DFT results

compound; case; method; remark; ΔBE(Cl 2p3/2) vs. Cl bonded to Sn in SnCl₄(g) [eV]
a-HfO₂ with OH coverage of 6.7 nm⁻²; "Cl atom (bonded to Sn; accepting an H bond from O; one of 3 alike) of intact adsorbed SnCl4, adsorption density 0.84 nm⁻²"; HSE06 ΔSCF on r²SCAN+rVV10 geometries; "not checked against measurements; one small patch, and a learned potential made the glass"; -3.10